Simulation summary

crystal; space group; method; remark; result
CoSn-type PbRh; -; DFT (r2SCAN); -; "Rh 4d orbital occupancy per atom 8.4; centroid of the occupied Rh 4d PDOS (EF = 0) -2.36 eV; Pb 6s orbital occupancy per atom 1.6; centroid of the occupied Pb 6s PDOS (EF = 0) -9.19 eV; Pb 6p orbital occupancy per atom 2.3; centroid of the occupied Pb 6p PDOS (EF = 0) -3.38 eV"
Y4PdPS2; P2/m; DFT (r2SCAN); -; "minimum Y–P interatomic distance 2.80 Å; minimum Y–S interatomic distance 2.80 Å; minimum Y–Pd interatomic distance 2.81 Å"
Cu2O(SO4); C2/m; hybrid DFT (HSE06); -; theoretical energy band gap 3.48 eV
orthorhombic AcMnO₂S; Cmcm; DFT (r2SCAN); -; "electron mass parallel to the c-axis 1.1 m_0; me* along a 5.6 m_0; conduction-band effective mass along b 32 m_0"
tetragonal ordered LaNi₂Sb₁.₅As₀.₅; P4̄m2; hybrid DFT (HSE06); -; theoretical band gap with SOC 0.00 eV
orthorhombic FeMg₁₄Sn; Amm2; DFT (r2SCAN); -; theoretical band gap with SOC 0.00 eV
tetragonal FePt₂Ti; I4/mmm; DFT (r2SCAN); -; "elastic tensor component C11 303 GPa; elastic tensor component C12 193 GPa; elastic tensor component C13 157 GPa; elastic tensor component C33 351 GPa; elastic tensor component C44 125 GPa; elastic tensor component C66 177 GPa"
tetragonal Cu₂ZnZr₃; P4/mmm; DFT (r2SCAN); -; "perceptual lightness L* 78; colour parameter a* -1; CIE 1976 b* coordinate 8; C*ab 8"
tetragonal B₂GaNi₅Sc₂; P4/mbm; DFT (r2SCAN); -; "optical dielectric constant (real part, 633 nm) 0.97; imaginary part of the dielectric function at 633 nm 14"
orthorhombic AlGa₂N₃; Imm2; DFT (r2SCAN); -; "Al NQCC (absolute value) 0.935 MHz; highest-frequency Al NQR line 0.280 MHz"
tetragonal Mg₃Sc₄Zr; P4/mmm; DFT (r2SCAN); -; "unscreened free-carrier plasma energy ħω_p 3.10 eV; smallest principal Drude plasma energy ħω_p 1.84 eV; lowest plasmon energy ħω_pl 12.87 eV; plasmonic FOM (−Re ε/Im ε) at 633 nm 0.35; αs (opaque sample) 39 %; T_vis of a 10 nm film 31 %"
Cs3NdMo3O12; Pnma; DFT (r2SCAN); 4f levels left out; "energy above the hull (EAH) 3 meV atom⁻¹; calculated density 4.43 g/cm3"
monoclinic CoNpRbS₃; P2₁/m; r2SCAN+rVV10 shifted to the HSE06 gap; -; "n (λ = 589 nm, E at 35° to c) 2.41; 589 nm refractive index along an indicatrix axis inclined at 29° to a 2.32; RI at 589 nm (vibration direction 28° from b) 2.44"
orthorhombic CuHPO₃·2H₂O; P2₁2₁2₁; DFT (r2SCAN); -; magnetic moment per atom 0.00 μB per atom
orthorhombic BaCuHf₂P₄; Cmcm; DFT (r2SCAN); -; "Hf NQCC (absolute value) 191 MHz; highest-frequency Hf NQR line 40.4 MHz; Cu-site Vzz -2.34 ×10²¹ V/m²; asymmetry parameter of the electric field gradient at Cu 0.76; Cu NQCC (absolute value) 12.4 MHz; highest-frequency Cu NQR line 6.79 MHz"
orthorhombic CaGa₃Ir₂; Cmcm; DFT (r2SCAN); -; "Ca-site Vzz -2.34 ×10²¹ V/m²; asymmetry parameter of the electric field gradient at Ca 0.01; Ca NQCC (absolute value) 2.31 MHz; highest-frequency Ca NQR line 0.495 MHz"